According to RPBE on r2SCAN geometries, Pt migration by the interstitial mechanism in ZrB2 in P6/mmm (remark: not checked against measurements) has an E_int − E_min, with E_int for the true interstitial and E_min for the lowest-energy form, on a host site of 3.94 eV.